Compound & Symmetry & System & Method & Remark & Cleavage energy [J/m²] \\
\hline
CeH2P2O6 & P-3m1, #164 & sheet, 3 layers & rVV10 & - & 0.3 \\
Sn4PtS3Se7 & Cm, #8 & sheet, 2 layers & r2SCAN+rVV10 & - & 0.3 \\
PbCdBr2I2 & C2/m, #12 & sheet, 3 layers & rVV10 & - & 0.3 \\
InS & R-3m, #166 & sheet, 2 layers & HSE06+D3 & - & 0.2 \\
TiNiSnS3 & P21/m, #11 & sheet, 1 layer & rVV10 & - & 0.8 \\
LaTe2S & Cmcm, #63 & sheet, 1 layer & optB88-vdW & doubtful & 0.5 \\
InBiS & C2/m, #12 & sheet, 5 layers & HSE06+D3 & - & 0.3 \\
In2Ga2S3Se & Cm, #8 & sheet, 1 layer & r2SCAN+D3(BJ) & - & 0.3 \\
InSe3 & P1, #1 & sheet, 2 layers & rVV10 & - & 0.4 \\
ZrPtSSe3 & Pm, #6 & sheet, 3 layers & HSE06+D3 & - & 0.3 \\
CrS2 & R3m, #160 & sheet, 2 layers & rVV10 & - & 0.5 \\
ScI3 & R-3 & sheet, 3 layers & r2SCAN+D3(BJ) & - & 0.2 \\
NiSe & R-3m, #166 & sheet, 2 layers & rVV10 & - & 0.6 \\
Po2Bi2S & R-3m, #166 & sheet, 1 layer & HSE06+D3 & - & 0.3 \\
NbGeTe4 & Cmc21 & sheet, 1 layer & rVV10 & - & 0.5 \\
Bi3Sb3S2Te7 & P1 & sheet, 1 layer & r2SCAN+D3(BJ) & - & 0.3 \\
InAlCl6 & C2 & sheet, 4 layers & HSE06+D3 & - & 0.1 \\
AgHS & Aem2, #39 & sheet, 2 layers & HSE06+D3 & - & 0.4 \\
WSSe & Pnnm, #58 & sheet, 3 layers & PET-OMAD-S+D3(BJ) (machine-learned potential) & - & 1.0 \\
GaBNP & C2/m & sheet, 3 layers & r2SCAN+D3(BJ)-ATM & - & 0.4 \\
TaTe4I & P-1, #2 & sheet, 2 layers & PET-OMat-S+D3(BJ) (machine-learned potential) & - & 0.4 \\
NbMo2S2Se4 & Cm, #8 & sheet, 2 layers & r2SCAN+D3(BJ) & - & 0.5 \\
AuPS2 & Pm, #6 & sheet, 3 layers & rev-vdW-DF2 & - & 0.4 \\
PtSSe & Cm, #8 & sheet, 1 layer & r2SCAN+D3(BJ) & - & 0.4 \\